1. Si$_3$N$_4$/Al$_{0.25}$Ga$_{0.75}$N (polar faces), N dangling bond (backed by two Si and one Al) (charge 0; spin moment 1 μB; 1.1 Å into the amorphous Si3N4 from the interface at the metal face (0001) of Al0.25Ga0.75N; nearest its centre are N at 0.0 Å, Si at 1.7 Å and Si at 1.8 Å) in a stack: PBEsol on HSE06 geometries (remark: atoms' shifts narrowly missed their lab check; one small model of the interface; the carrier is trapped on other atoms nearby) initial-state N 1s BE shift due to the defect for the atom with the higher of 2 distinct values 2.8 Å from its center -0.04 eV, mean defect-induced chemical shift of the nitrogen 1s binding energy (initial state, 2 atoms, lower-valued of 2 environments at 2.9 Å from the defect centre) -0.13 eV, initial-state N 1s BE shift due to the defect for the atom with the higher of 2 distinct values 2.9 Å from its center -0.07 eV, defect-induced N 1s XPS binding energy shift in the initial-state approximation for the one atom of the lower-valued of 2 types located 3.0 Å from the center of the defect -0.15 eV, initial-state N 1s BE shift due to the defect for the atom with the higher of 2 distinct values 3.0 Å from its center -0.01 eV, initial-state Ga 2p XPS shift produced by the defect at a single atomic site 3.0 Å from its center 0.00 eV
2. Si3N4 on the polar faces of GaN, N dangling bond (backed by three Ga) (charge -1; 0.8 Å into the GaN from the interface at the N face (000-1) of GaN; nearest its centre are N at 0.0 Å, Ga at 1.8 Å and Ga at 1.9 Å) in a stack: PBEsol on HSE06 geometries (remark: atoms' shifts narrowly missed their lab check; one small model of the interface) initial-state N 1s XPS shift produced by the defect at a single atomic site 0.0 Å from its center -1.97 eV, initial-state Ga 2p XPS shift produced by the defect at a single atomic site 1.8 Å from its center -0.90 eV, mean defect-induced chemical shift of the gallium 2p binding energy (initial state, 2 atoms at 1.9 Å from the defect centre) -0.88 eV, initial-state Ga 2p XPS shift produced by the defect at a single atomic site 3.1 Å from its center -0.49 eV, mean defect-induced chemical shift of the nitrogen 1s binding energy (initial state, 2 atoms, lower-valued of 2 environments at 3.1 Å from the defect centre) -0.56 eV, initial-state N 1s BE shift due to the defect for the atom with the higher of 2 distinct values 3.1 Å from its center -0.47 eV